Calculated properties

Compound	Symmetry	Case	Theory	Remark	Result
VIr3	P63/mmc	(0001) surface, 6.5 Å film	PBEsol	-	density of states within about 0.2 eV of the Fermi level 1.081 states/eV per atom
Li2B2S5	Cmcm	-	PBEsol	-	computed widest gap near the Fermi level 2.260 eV; computed gap between filled and empty levels 2.260 eV
MgAl2Se4	R-3m	sheet, 1 layer	r2SCAN+D4	-	electron affinity 3.20 eV
NiSnBi	-	(11-20) film, about 8 Å thick (on the ordered crystal's own axes), with Sb for the outermost Sn	optPBE-vdW	-	work function 4.43 eV
TaMn2Ga	P4/mmm	lithium substituting for gallium, 1-in-8 replacement	r²SCAN	-	lattice constant a 4.081 Å; lattice constant c 3.319 Å; mean distance from the doped site to its 14 nearest neighbours 2.797 Å; change in volume per atom 0.700 %
Sb2Se2Te	R-3m	gold substituting for antimony, 1-in-26 replacement	HSE06	doubtful: the k-mesh, or the interpolation on it, may be too coarse	computed widest gap near the Fermi level 0.708 eV
chalcopyrite zinc tin phosphide	-	silicon substituting for tin, 1-in-8 replacement	PBEsol	-	substitution energy -0.32 eV
Sn5Ge7	P-4m2	Sb substituting for Ge (site 4 of 4), 1 in 14	PBEsol	-	substitution energy 0.44 eV
Fe2Ir9Ni	P4/mmm	neutral nickel vacancy, supercell size: 48 atoms, reference: pure elements	PBEsol	doubtful: the cells may be in different spin or electronic states, so their differences needn't come from the stated change	defect formation energy 1.81 eV
Ca2PdAu	P4/mmm	neutral hydrogen interstitial, cell size N_atoms = 32	HSE06	-	density of states within about 0.4 eV of the Fermi level 0.389 states/eV per atom
La2Au3Ag	Fmmm	indium substituting for gold (site 1 of 2), 1-in-18 replacement	r²SCAN	doubtful	substitution energy 0.13 eV
MgAuIn	F-43m	-	PBEsol	without LO-TO splitting	top optical phonon 208 cm-1